{"compound": "orthorhombic CoFeNi4Pt2", "space_group": "Pmmm, no. 47", "system": "+0.8% biaxial strain in the (001) plane", "method": "LDA", "average volume per atom [Å^3/atom]": 11.6}
{"compound": "tetragonal CHf2N", "space_group": "P4/mmm, no. 123", "system": "+1% biaxial strain in the (100) plane", "method": "PET-MAD-S 1.6 (machine-learned potential)", "average volume per atom [Å^3/atom]": 12.2}
{"compound": "hexagonal C2SiTi", "space_group": "P6_3mc, no. 186", "method": "GGA-PBEsol", "average volume per atom [Å^3/atom]": 11.6}
{"compound": "rhombohedral PbS2Zn", "space_group": "R-3m, no. 166", "system": "at 2 GPa", "method": "PET-OMat-S (machine-learned potential)", "average volume per atom [Å^3/atom]": 20.8}